r2SCAN+D3(BJ)-ATM predicts that MgY2Sc (space group P4mm) has a cell volume per atom of 28.0 A^3/atom. MS2 gives GeHfNi₂SiTi (space group Cm) (remark: doubtful: it includes the strain energy of another functional's geometry) a mixing energy relative to HfTiNi₂Si₂ and HfTiNi₂Ge₂ in the R3m structure of -0.245 meV/atom. r2SCAN predicts that the W_Zr defect in HfNScZr₂ (space group P2/m) (on 1 of 12 sublattice sites) has an electronic DOS in a window of about ±0.4 eV centered on the Fermi energy of 0.852 states/eV per atom. PBEsol predicts that Cd substituting for Mg in Mg3Co4Si4 (space group I-43m) (1 in 12) has a substitution energy of 0.80 eV. MACE-MPA-0 (machine-learned potential) predicts that a (110)-oriented Ba₂Cd surface (space group I4/mmm) (8.9 Å thick film) has a surface energy γ of 0.32 J/m². HSE06 predicts that the Si_Ir (q = 0) defect in IrSi₃Th (space group I4mm) (supercell size: 25 atoms) has an electronic DOS in a window of about ±0.4 eV centered on the Fermi energy of 0.340 states/eV per atom. HSE06 gives a (100)-oriented Na₂O₄PTl surface (space group I4̄2m) (11.2 Å thick film) a mean NN distance of 1.882 Å, a z_max − z_min of the slab's atomic positions of 9.875 Å and a minimum nearest-neighbour distance of 1.528 Å. WC predicts that a (110)-oriented Cu₅Pd₄ surface (space group I4/mmm) (11.3 Å thick film) has an electron work function of 4.76 eV. r2SCAN predicts that the Oᵢ (q = 0) defect in Mo₈W (space group I4/mmm) (supercell size: 27 atoms) has an electronic DOS in a window of about ±0.4 eV centered on the Fermi energy of 0.609 states/eV per atom. PBEsol predicts that a neutral Li interstitial in Lu6RuO12 (space group R-3) (38-atom cell) has an electronic DOS in a window of about ±0.4 eV centered on the Fermi energy of 0.248 states/eV per atom, a spin polarisation of the electronic states near the Fermi level of 69.70 %, a total magnetic moment per cell of 5 μ_B and a highest spin magnetic moment among all atomic sites of 1.516 μ_B. PBEsol predicts that a thin film exposing the (001) face of IrRh₂ (≈11 Å thick, Ir → Cu substitution at the outermost Ir sites) has an electron work function of 5.01 eV. rev-vdW-DF2 predicts that Cd₂SSe₅Sn₄ (space group Cmmm) has an electronic DOS in a window of about ±0.4 eV centered on the Fermi energy of 0.125 states/eV per atom and a mixing energy relative to CdSn₂S₃ and CdSn₂Se₃ in the I4/mmm structure of 4.956 meV/atom. vdW-DF2 gives Au substituting for Mo (6-fold site) in Mo5Si3 (space group C2/c) (1 in 20) an electronic DOS in a window of about ±0.4 eV centered on the Fermi energy of 0.684 states/eV per atom. rev-vdW-DF2 predicts that W2S3Se (space group Cm) has a cell volume per atom of 18.7 A^3/atom. r2SCAN predicts that a (100)-oriented CuIr₂O₆ surface (space group P4₂/mnm) (6.7 Å thick film) has an electronic DOS in a window of about ±0.2 eV centered on the Fermi energy of 0.506 states/eV per atom. r2SCAN predicts that the Hg_Zn defect in Rh₄ScZnZr₂ (space group R3̄m) (on 1 of 4 sublattice sites) has a substitution energy of 0.71 eV.